Ge dangling bond (backed by two Ge and one O) with B in place of the Ge near the interface of Al2O3 on Ge(001), 0.8 Å into the germanium from its upper (001) interface with Al2O3 (interface 1) by r²SCAN (remark: one site in one model; the defect moves or rebonds away from this site; not checked against measurements) -> passivation reaction energy (negative if exothermic) exchanging atoms with α-rhombohedral B and Ge (Fermi level at mid-gap of Ge) -0.41 eV